Calculated properties

Task: estimate the ωB97M-V/SMD//B3LYP-D4 with no outer waters result for [PtCl(OH)3(H2O)2] in aqueous solution (octahedral, singlet).
Answer: HOMO energy level (E_HOMO) -9.954 eV, E_LUMO (possibly a diffuse state) -0.127 eV, continuum solvation free energy ΔG_solv -139.5 kJ mol⁻¹ and magnitude of the dipole moment 6.73 D

Q: What does ωB97M-V/SMD//B3LYP-D4 with no outer waters give for VO(O2)(OH)2⁻ (aq) (roughly square pyramidal, singlet, ligand bound by 2 O; ligand, in any protonation state: peroxide)?
A: The HOMO energy level (E_HOMO) is -9.224 eV, the E_LUMO (possibly a diffuse state) is 0.317 eV, the continuum solvation free energy ΔG_solv is -276.7 kJ mol⁻¹ and the dipole moment about the center of mass is 4.76 D.

Q: What does ωB97M-V/SMD//B3LYP-D4 with no outer waters give for [Co(C10H12N2O8)(H2O)]2− in water (capped trigonal prismatic, quartet, ligand bound by 2 amine N and 4 carboxyl O; ligand, in any protonation state: ethylenediaminetetraacetate)?
A: The HOMO energy level (E_HOMO) is -8.765 eV, the E_LUMO (possibly a diffuse state) is 0.927 eV, the continuum solvation free energy ΔG_solv is -790.0 kJ mol⁻¹ and the dipole moment about the center of mass is 14.61 D.

Task: estimate the ωB97M-V/SMD//B3LYP-D4 with no outer waters result for AsOCl(OH)⁻ (aq) (trigonal pyramidal, singlet).
Answer: HOMO energy level (E_HOMO) -8.952 eV, E_LUMO (possibly a diffuse state) 1.105 eV, continuum solvation free energy ΔG_solv -263.3 kJ mol⁻¹ and dipole moment about the center of mass 4.07 D

Task: estimate the ωB97M-V/SMD//B3LYP-D4 with no outer waters result for C3H11N2⁺ in water (singlet, protonated at amine N; ligand, in any protonation state: 1,3-diaminopropane).
Answer: HOMO energy level (E_HOMO) -9.732 eV, E_LUMO (possibly a diffuse state) 1.217 eV, continuum solvation free energy ΔG_solv -258.7 kJ mol⁻¹ and dipole moment about the center of mass 4.58 D

Task: estimate the ωB97M-V/SMD//B3LYP-D4 with no outer waters result for the [Cr(H3SiO4)(H2O)5]²⁺ complex in water (octahedral, quartet, ligand bound by 1 O, protonated at O ×3; ligand, in any protonation state: silicate).
Answer: HOMO energy level (E_HOMO) -10.977 eV, E_LUMO (possibly a diffuse state) -0.032 eV, continuum solvation free energy ΔG_solv -933.8 kJ mol⁻¹ and dipole moment about the center of mass 16.01 D

Q: What does ωB97M-V/SMD//B3LYP-D4 with no outer waters give for C6H16NO3⁺ in water (singlet, protonated at alcohol O ×3 and amine N; ligand, in any protonation state: triethanolamine)?
A: The HOMO energy level (E_HOMO) is -10.685 eV, the E_LUMO (possibly a diffuse state) is 0.927 eV, the continuum solvation free energy ΔG_solv is -262.9 kJ mol⁻¹ and the dipole moment about the center of mass is 4.44 D.

Task: estimate the ωB97M-V/SMD//B3LYP-D4 with no outer waters result for [Ge(HO2)2(OH)2(H2O)] in aqueous solution (trigonal bipyramidal, singlet, ligand bound by 2 O, protonated at O ×2; ligand, in any protonation state: peroxide).
Answer: HOMO energy level (E_HOMO) -10.326 eV, E_LUMO (possibly a diffuse state) 0.588 eV, continuum solvation free energy ΔG_solv -118.5 kJ mol⁻¹ and magnitude of the dipole moment 8.75 D

Q: What does ωB97M-V/SMD//B3LYP-D4 with no outer waters give for [CoF4]2− in water (tetrahedral, quartet)?
A: The HOMO energy level (E_HOMO) is -8.746 eV, the E_LUMO (possibly a diffuse state) is 1.031 eV, the continuum solvation free energy ΔG_solv is -879.1 kJ mol⁻¹ and the dipole moment about the center of mass is 0.02 D.

Q: What does ωB97M-V/SMD//B3LYP-D4 with no outer waters give for [CeCl(H2O)7]3+ (solvent: water) (square antiprismatic, singlet)?
A: The HOMO energy level (E_HOMO) is -11.312 eV, the E_LUMO (possibly a diffuse state) is -3.294 eV, the continuum solvation free energy ΔG_solv is -1953.1 kJ mol⁻¹ and the dipole moment about the center of mass is 19.01 D.

Task: estimate the ωB97M-V/SMD//B3LYP-D4 with no outer waters result for [AlF5(H2O)]2− in water (octahedral, singlet).
Answer: HOMO energy level (E_HOMO) -10.733 eV, E_LUMO (possibly a diffuse state) 0.831 eV, continuum solvation free energy ΔG_solv -954.4 kJ mol⁻¹ and dipole moment about the center of mass 7.82 D

Q: What does ωB97M-V/SMD//B3LYP-D4 with no outer waters give for ZrCl5(H2O)⁻ (aq) (octahedral, singlet)?
A: The HOMO energy level (E_HOMO) is -9.938 eV, the E_LUMO (possibly a diffuse state) is 0.165 eV, the continuum solvation free energy ΔG_solv is -224.4 kJ mol⁻¹ and the dipole moment about the center of mass is 7.78 D.

Task: estimate the ωB97M-V/SMD//B3LYP-D4 with no outer waters result for Si(H2SiO4)(H3SiO4)(OH)2⁻ (aq) (tetrahedral, singlet, ligand bound by 2 O, protonated at O ×5; ligand, in any protonation state: silicate).
Answer: HOMO energy level (E_HOMO) -10.064 eV, E_LUMO (possibly a diffuse state) 0.553 eV, continuum solvation free energy ΔG_solv -323.0 kJ mol⁻¹ and dipole moment about the center of mass 4.69 D

Q: What does ωB97M-V/SMD//B3LYP-D4 with no outer waters give for the [Cr(C2H6O7P2)(H2O)4]⁺ cation in water (octahedral, quartet, ligand bound by 2 phosphoryl O, protonated at alcohol O and phosphoryl O ×2; ligand, in any protonation state: 1-hydroxyethane-1,1-diphosphonate)?
A: The HOMO energy level (E_HOMO) is -10.166 eV, the E_LUMO (possibly a diffuse state) is 0.092 eV, the continuum solvation free energy ΔG_solv is -499.0 kJ mol⁻¹ and the dipole moment about the center of mass is 25.75 D.

Task: estimate the ωB97M-V/SMD//B3LYP-D4 with no outer waters result for MoOCl2(OH)2(H2O)⁻ (aq) (distorted octahedral, doublet).
Answer: HOMO energy level (E_HOMO) -8.741 eV, E_LUMO (possibly a diffuse state) -0.110 eV, continuum solvation free energy ΔG_solv -251.0 kJ mol⁻¹ and dipole moment about the center of mass 5.51 D

Task: estimate the ωB97M-V/SMD//B3LYP-D4 with no outer waters result for [Pb(C2H6O7P2)(H2O)3] in aqueous solution (roughly square pyramidal, singlet, ligand bound by 2 phosphoryl O, protonated at alcohol O and phosphoryl O ×2; ligand, in any protonation state: 1-hydroxyethane-1,1-diphosphonate).
Answer: HOMO energy level (E_HOMO) -9.765 eV, E_LUMO (possibly a diffuse state) 0.680 eV, continuum solvation free energy ΔG_solv -184.3 kJ mol⁻¹ and magnitude of the dipole moment 9.75 D

Task: estimate the ωB97M-V/SMD//B3LYP-D4 with no outer waters result for [In(N2H5)(OH)(H2O)4]3+ (solvent: water) (octahedral, singlet, ligand bound by 1 amine N, protonated at amine N; ligand, in any protonation state: hydrazine).
Answer: HOMO energy level (E_HOMO) -11.380 eV, E_LUMO (possibly a diffuse state) -0.136 eV, continuum solvation free energy ΔG_solv -1901.2 kJ mol⁻¹ and dipole moment about the center of mass 10.31 D

Task: estimate the ωB97M-V/SMD//B3LYP-D4 with no outer waters result for the aqueous species H2S2O3 (singlet, protonated at S and sulfuryl O; ligand, in any protonation state: thiosulfate).
Answer: HOMO energy level (E_HOMO) -10.627 eV, E_LUMO (possibly a diffuse state) 0.375 eV, continuum solvation free energy ΔG_solv -46.6 kJ mol⁻¹ and magnitude of the dipole moment 5.45 D

Task: estimate the ωB97M-V/SMD//B3LYP-D4 with no outer waters result for aqueous [RuF(H2O)5]²⁺ (octahedral, doublet).
Answer: HOMO energy level (E_HOMO) -10.021 eV, E_LUMO (possibly a diffuse state) -1.236 eV, continuum solvation free energy ΔG_solv -1035.8 kJ mol⁻¹ and dipole moment about the center of mass 13.14 D

Q: What does ωB97M-V/SMD//B3LYP-D4 with no outer waters give for aqueous [Ga(C2O4)(OH)(H2O)3] (octahedral, singlet, ligand bound by 2 carboxyl O; ligand, in any protonation state: oxalate)?
A: The HOMO energy level (E_HOMO) is -10.080 eV, the E_LUMO (possibly a diffuse state) is 0.443 eV, the continuum solvation free energy ΔG_solv is -290.5 kJ mol⁻¹ and the magnitude of the dipole moment is 22.94 D.

Q: What does ωB97M-V/SMD//B3LYP-D4 with no outer waters give for aqueous [Cu(SO4)2]³⁻ (linear, singlet, ligand bound by 2 sulfuryl O; ligand, in any protonation state: sulfate)?
A: The HOMO energy level (E_HOMO) is -8.654 eV, the E_LUMO (possibly a diffuse state) is 0.848 eV, the continuum solvation free energy ΔG_solv is -1616.9 kJ mol⁻¹ and the dipole moment about the center of mass is 6.65 D.

Q: What does ωB97M-V/SMD//B3LYP-D4 with no outer waters give for [WO2F2(H2O)2] in aqueous solution (distorted octahedral, singlet)?
A: The HOMO energy level (E_HOMO) is -11.075 eV, the E_LUMO (possibly a diffuse state) is 0.600 eV, the continuum solvation free energy ΔG_solv is -151.1 kJ mol⁻¹ and the magnitude of the dipole moment is 12.80 D.

Q: What does ωB97M-V/SMD//B3LYP-D4 with no outer waters give for the [Cu(CH3O3S)(H2O)5]⁺ cation in water (octahedral, doublet, ligand bound by 1 sulfuryl O; ligand, in any protonation state: methanesulfonate)?
A: The HOMO energy level (E_HOMO) is -10.704 eV, the E_LUMO (possibly a diffuse state) is -1.060 eV, the continuum solvation free energy ΔG_solv is -370.8 kJ mol⁻¹ and the dipole moment about the center of mass is 15.99 D.

Task: estimate the ωB97M-V/SMD//B3LYP-D4 with no outer waters result for aqueous [CuF2(H2O)4] (octahedral, doublet).
Answer: HOMO energy level (E_HOMO) -10.465 eV, E_LUMO (possibly a diffuse state) 0.035 eV, continuum solvation free energy ΔG_solv -148.1 kJ mol⁻¹ and magnitude of the dipole moment 4.10 D